At the r²SCAN+SOC level, the (11-20) surface of Sc2Pd3Sn2 (R3m) (6.8 Å film) shows a DOS near EF (about ±0.2 eV) of 0.548 states/eV per atom.